Computed values

Task: estimate the r2SCAN result for Zr₂TiNi₃PdAs₄ in Pm.
Answer: average Zr Bader charge 1.66 e, average Ti Bader charge 1.39 e, average Ni Bader charge -0.15 e, average Pd Bader charge -0.48 e and average As Bader charge -0.94 e